DFT results

Task: estimate the DFT-PBEsol result for rhombohedral SnSi6C7 [No. 160] (at 4 GPa).
Answer: me* 0.42 m0